Computed values

When the reaction C2H6Si* → CH3* + CH3Si* at a full inhibitor layer of dichlorodimethylsilane (bound by SiMe2Cl2 → SiC2H6* + 2 Cl*; 2.0 per nm²) on bare (110) face of tungsten (lateral cell area: 1.48 nm²) is calculated with transition-state theory on optB88-vdW//r2SCAN+rVV10 (remark: r2SCAN+rVV10 missed its lab check on layers' densities and losses; other bonds change too; the products may lie far above their lowest places; with estimated vibrations), the lg(k_rev/s⁻¹), T = 250 °C is 9.0. When the reaction O-H* + Ru(EtCp)2 → O-Ru(EtCp)* + EtCpH (Ru(EtCp)2 = bis(ethylcyclopentadienyl)ruthenium) at a full inhibitor layer of (dimethylamino)dimethyl(octyl)silane (bound by SiMe2(nOct)(NMe2) + H* → SiC10H23* + C2H7N; 2.8 per nm²), less one molecule per cell, on amorphous SiO2 with 4.1 OH/nm² (lateral cell area 1.45 nm², under 10 Pa of gas) is calculated with transition-state theory on ωB97M-V//r2SCAN+rVV10 (remark: not checked against measurements; one patch of a glass that a learned potential made; the reference layer relaxed to a lower form; the separated products may be too high; the slab has a lower form; with estimated vibrations), the −kB d ln k_des/d(1/T) of the gaseous product at 250 °C is 0.95 eV and the base-10 logarithm of the product desorption rate constant in s⁻¹ at 250 °C is 11.4. We ran rev-vdW-DF2//r2SCAN+rVV10 on bis(ethylcyclopentadienyl)ruthenium adsorbed on a full inhibitor layer of 3-hexyne (bound by hexyne + H* → C6H11*; 3.1 per nm²) on O-terminated TiN(111) with 1 ML O on the sites of the next N layer and H on 1/3 of the O atoms (lateral cell area: 1.62 nm²) (remark: not checked against measurements) and found that its E_ads of the molecule (negative = bound) is -0.58 eV. When MoCl5 adsorbed on a full inhibitor layer of butyltrihydroxysilane (bound by Si(nBu)(OH)3 + NH2* → SiC4H11O3* + NH3; 3.4 per nm²) on a-Si3N4 with 4.3 NH2/nm² and 4.3 NH/nm² (lateral cell area: 1.16 nm²) is calculated with HSE06-D3(BJ)//r2SCAN+rVV10 (remark: not checked against measurements; its electronic state is in doubt; one patch of a glass that a learned potential made; the slab has a lower form), the E_ads of the molecule (negative = bound) is -0.68 eV.